{"formula": "bixbyite In2O3", "sg": "Ia-3", "case": "Te on O's site, charge +1, spin 1/2, about C1 symmetry, nucleus: In with 6 O at 2.16 to 2.21 Å, 5.2 Å from the atom with the most spin", "xc": "HSE06", "remark": "this charge is never the stable one", "¹¹⁵In nuclear quadrupole coupling constant [MHz]": 150, "asymmetry parameter of the electric-field-gradient (EFG) tensor": 0.21, "net spin within the atom's Voronoi cell [electrons]": 0.003, "site-projected net spin of s character (PAW sphere) [electrons]": 0.002, "p-projected spin magnetization within the atom's PAW sphere [electrons]": 0.001, "Nd↑ − Nd↓ in the atom's PAW sphere [electrons]": 0.001}